Computed values

(011̄2) surface of α-AlF₃ at its hexacoordinate site, reaction Al(tfac)* + F* + Htfac(g) → Al(tfac)2* + HF(g) (tfac = trifluoroacetylacetonate) at a top Al atom (originally bonded to 6 F), surface unit cell of 1.92 nm² | HSE06-D3(BJ)//r2SCAN+rVV10 (remark: not checked against measurements; a state may be metastable) | energy of reaction for ligand uptake 0.31 eV
zinc-blende boron nitride, nickel-for-boron substitution (Ni_{B}), charge +1, spin 1, about Cs symmetry, nucleus: N with 3 B at 1.55 to 1.56 Å and 1 Ni at 1.77 Å, 1.77 Å from the atom with the most spin | DD-PBE0 on HSE06 geometries | ¹⁴N Fermi contact hyperfine constant 0.95 MHz | dipolar hyperfine coupling T of ¹⁴N (A∥ = A_iso + 2T) -3.00 MHz | ¹⁴N NQCC 3.23 MHz | atomic spin population (Voronoi partitioning) -0.074 electrons
SiF₃(PH₂) + H₂O → SiF₃(OH) + PH₃ (in water), purely implicit solvation in pure water, undissociated molecules at 1 M | ωB97M-V/SMD//B3LYP-D4 (remark: checked against only a few measurements) | reaction Gibbs energy Δ_rG at 25 °C -90.5 kJ/mol | reaction energy (electronic, no ZPE or thermal corrections) -75.4 kJ/mol
diamond cubic Si (space group Fd-3m), Bi on Si's site next to S on Si's site, charge +1, C3v symmetry, atom: the defect's S, with 3 Si as neighbours | r2SCAN meta-GGA | on-site force constant along the stiffest axis (all other atoms fixed) 10.4 eV/Å² | intermediate principal value of the onsite force-constant tensor Φ_ii (all other atoms clamped) 10.3 eV/Å² | on-site IFC (softest axis, other atoms fixed) 3.82 eV/Å²
Al8 As7 Sb1 (space group F4̄3m, No. 216), titanium-for-aluminum substitution (Ti_{Al}), ordered alloy, 16e site, 4 As neighbours at a mean 2.48 Å | DD-RSH-CAM (remark: this method missed its lab check on levels) | 0–0 transition energy for hole capture starting from charge state -1 1.31 eV | relaxation energy E_rel (hole capture, initial charge -1) 0.15 eV | mean phonon energy ħω for hole capture at q = -1 37 meV | HR factor S, lower limit (h⁺ capture, charge state -1) 4.1 | classical nonradiative hole-trapping barrier (defect charge -1 before capture) 2.20 eV | PL band maximum ħω_max for radiative capture of a VBM hole in charge state -1 1.15 eV
amorphous oxide with a metal composition of In:Ga:Zn = 4:1:1, O atom (bonded to 3 In; 3.68 Å from the defect) at interstitial H (charge +1; as a hydroxyl; nearest metals Zn at 2.4 Å, Zn at 2.5 Å, In at 2.6 Å, Ga at 2.6 Å and Ga at 2.8 Å) | r2SCAN meta-GGA (remark: such values missed their lab check; a learned potential made the glass) | ¹⁷O NMR quadrupolar coupling parameter C_Q 5.94 MHz | EFG asymmetry parameter η 0.16
CH₃CCHCCH₂ adsorbed on the Al-terminated Ni₂Al₃(101̄1) surface | RPBE//rev-vdW-DF2 (remark: the same calculation in rev-vdW-DF2 missed its lab check) | energy of formation from CH₄(g) and H₂(g) 5.62 eV
bare Cu(111), one impact of a neutral 50 eV Ar atom, incident at 30° from the normal, on a line that passes 0.44 Å from Cu at the top and 1.77 Å from Cu at the top, slab at 0 K | r2SCAN molecular dynamics (remark: not checked against measurements; one trajectory, not a mean) | count of broken slab bonds among the remaining atoms after relaxation 22 | number of bonds formed in the slab between the remaining atoms after relaxation 16
4H-carborundum, fluorine-for-carbon substitution next to a vanadium-for-silicon substitution, 4H polytype, charge +2, C1 symmetry, atom: the defect's F, with 2 Si and 1 V as neighbours | r2SCAN meta-GGA | Einstein frequency along the stiffest axis (all other atoms fixed) 385 cm⁻¹ | ν̃_E (intermediate-stiffness axis, all other atoms fixed) 237 cm⁻¹ | Einstein-oscillator wavenumber ν̃_E for one atom vibrating along its axis of smallest force constant in an otherwise rigid lattice 197 cm⁻¹
5-atom silver cluster on the (111) surface of rhodium, lowest-lying isomer found, unreacted with the support | r2SCAN+rVV10 (remark: this method missed its lab check; the slab's magnetism may be an artefact) | average adatom–adatom binding energy per atom of the cluster, isolated-adatom reference (positive = attractive) 0.25 eV | energy to remove one atom from the cluster as an isolated adatom 0.40 eV | energy per atom above the bulk-metal reference 0.05 eV | cohesive energy per atom of the adsorbed cluster, including its bonding to the surface, vs. free atoms (positive = bound) 3.12 eV | fragmentation energy, N → 3 + 2 atoms, both fragments adsorbed 0.55 eV
an extra B atom in amorphous Ta4N5, in one cell, at the highest saddle of the easiest endless path, with nearby atoms N 1.44, N 1.55, Ta 2.41, Ta 2.47, Ta 2.71 Å away, without zero-point energy | RPBE on rescaled r2SCAN geometries (remark: not checked against measurements; a most stable site has a host atom moved to another place, and a lower one may have been missed; for H in metallic glasses such barriers are mostly above the measured ones; a learned potential made the glass) | diffusion energy barrier 2.40 eV
reaction Ni(tmeda)(C2H4)Cl* → Ni(tmeda)Cl* + C2H4* on Ni(111), tmeda: tetramethylethylenediamine | r2SCAN+rVV10//rev-vdW-DF2 (remark: this method puts whole depositions too far uphill) | reaction energy with each species adsorbed separately -0.65 eV
zinc-blende cadmium(II) telluride (space group F4̄3m, No. 216), cadmium on the tellurium site (Cd_{Te}), in the q = 0 charge state | r2SCAN meta-GGA (remark: such values missed their lab check, which had only other elements) | initial-state Cd 3d core-level binding energy shift relative to the pristine crystal for an atom 1.0 Å from the defect center 0.10 eV | initial-state Cd 3d core-level binding energy shift relative to the pristine crystal for an atom 1.9 Å from the defect center 0.29 eV | initial-state Cd 3d core-level binding energy shift relative to the pristine crystal for an atom 3.0 Å from the defect center 0.07 eV | initial-state Te 3d core-level binding energy shift relative to the pristine crystal for an atom 3.2 Å from the defect center -0.15 eV | ΔE_B(Te 3d) relative to the perfect crystal (initial state, mean of 2 atoms 3.4 Å from the defect centre) -0.06 eV | ΔE_B(Cd 3d) relative to the perfect crystal (initial state, mean of 2 atoms 4.1 Å from the defect centre) 0.17 eV
abstraction transition state of Ta(CH₃)₃Cl₂(g) + O(g) → Ta(CH₂)(CH₃)₂Cl₂(g) + OH(g), triplet pathway | ωB97X-D3(BJ) | bond-breaking C···H distance 1.50 Å | Mayer bond index of the breaking C···H bond 0.37 | O···H separation in the nascent bond 1.22 Å | Mayer bond order of the developing oxygen–hydrogen bond 0.44
gas-phase ion-pair formation e⁻ + Pd(OH)(dmap) → Pd(dmap)⁺ + OH⁻ + e⁻, dmap: 1-dimethylamino-2-propoxo | ωB97M-V//ωB97X-D3(BJ) (remark: not checked against measurements) | 0 K thermochemical limit for the reaction 7.97 eV
pristine (100) face of TiN, ordered monolayer of the thiol C6H5F9S (R-SH → RS* + ½ H2, R = 1H,1H,2H,2H-perfluorohexyl), 2.8 × 10¹⁴ molecules/cm², 1 per cell | rev-vdW-DF2 | no. of gauche bonds in tails 0 per cell | average number of bonds to the surface 2 per molecule | average S–Ti bond length (molecule–surface) 2.63 Å
non-crystalline SiO₂ with 4.1 surface OH per nm², reaction O-H* + O-Cu(hfac)* → (O)2Cu* + Hhfac (later ligand exchange; following O-H* + Cu(hfac)2 → O-Cu(hfac)* + Hhfac; the grafted Cu is bonded to one O and one OH of the surface), surface cell area 1.45 nm² | rev-vdW-DF2//r2SCAN+rVV10 (remark: r2SCAN+rVV10 missed its lab check on barriers; a higher saddle may lie on the way; a lower path may exist; may be largely strain; one patch of a glass that a learned potential made) | energy barrier 1.38 eV | reverse barrier from the adsorbed products 0.43 eV | overall energy barrier including desorption (largest rise from any state to a later one) 1.64 eV
HF attack on the Si–N bond of Si(SiH₃)₃–NHSiH₃ (SiRN cluster model) in water, microsolvated by 3 extra waters, 1 mol/L etchant, associative route | ωB97M-V/SMD//B3LYP-D4 (remark: this method missed its lab check; the change with temperature is unreliable; ωB97M-V's Si-N barriers are far below those from measured etch rates) | ΔG‡ at 80 °C (maximum rise in G from the reactants or any prior minimum) 66.9 kJ/mol | log10 of the per-bond transition state theory rate in s⁻¹ at 80 °C in 1 M etchant 3.0
amorphous In-Ga-Zn oxide (In:Ga:Zn = 2:1:2), Zn atom (bonded to 4 O; 3.40 Å from the defect) at an O vacancy (charge 0; the missing O was bonded to 2 In and 1 Ga; nearest metals In at 1.5 Å, In at 2.0 Å, Ga at 2.1 Å, Ga at 3.2 Å and Zn at 3.4 Å) | r2SCAN meta-GGA (remark: such values missed their lab check; a learned potential made the glass) | ⁶⁷Zn quadrupolar coupling constant C_Q 9.2 MHz | EFG asymmetry parameter η 0.73
bare rutile TiO2(110), ligand transfer O* + COCl2 → O-COCl* + Cl*, which hands Cl to a top Ti atom (originally bonded to 5 O), 1.15 nm² cell | r2SCAN+rVV10 (remark: not checked against measurements; sensitive to the slab's thickness) | reaction barrier with respect to the adsorbed reactant 0.60 eV | relative energy of the transition state, with the separated reactants as zero -0.29 eV | reverse activation energy 2.07 eV | maximum energy climb along the reaction path, from any state to a later one 0.60 eV
wurtzite gallium mononitride, boron–phosphorus complex (B_{Ga}–P_{N}), charge +1, spin 1/2, about Cs symmetry, nucleus: Ga with 3 N at 1.92 to 1.93 Å and 1 P at 2.26 Å, 2.26 Å from the atom with the most spin | r2SCAN on HSE06 geometries (remark: this charge is never the stable one; the isotropic part lacks core polarization; in a test radical the isotropic part was over 25% off the all-electron value) | Fermi contact term for ⁶⁹Ga -42.3 MHz | axial hyperfine coupling constant b of ⁶⁹Ga (with A∥ = a + 2b) 2.21 MHz
gaseous SiH3Br, name: bromosilane | binary-encounter-Bethe (BEB) theory on Hartree-Fock orbitals with an ωB97M-V threshold (remark: this method missed its lab check) | maximum total electron-impact ionization cross section 8.43 Å²
SiH₄ adsorbed on Si-terminated Mo₃Si(110) precovered with 8.9 Cl per nm², 1.35 nm² surface supercell | RPBE//rev-vdW-DF2 (remark: the same calculation in rev-vdW-DF2 missed its lab check on clean surfaces; it binds differently on the clean surface) | ΔE_ads relative to the clean surface (positive = weaker adsorption) 0.88 eV
bare AlN(10-10), F atom (in BF2; bonded to B) of reacted BF3 (split into BF2 (on Al and N) and F (on Al)), coverage 1.08 per nm² | PBEsol ΔSCF on r2SCAN+rVV10 geometries (remark: its lab check passed, but had no case like this; other products may be lower) | BE(F 1s) relative to E_vac of the surface prior to adsorption (single-line experimental calibration) 692.52 eV